| Compound | Space group | System | Theory | Result |
|---|---|---|---|---|
| Li₂NiCuO₄ | P2/m | neutral V_O defect (3-fold site), 32-atom supercell | r2SCAN | density of states within about 0.4 eV of the Fermi level 0.121 states/eV per atom; spin polarisation near the Fermi level -13.65 %; largest spin moment on one atom 0.780 μB |
| In₆Te₃SeS₄ | P1 | - | PBEsol | density of states within about 0.4 eV of the Fermi level 0.232 states/eV per atom; energy of mixing from In3Se2S2 and In3Te2S2 in the C2/m structure 2.543 meV/atom |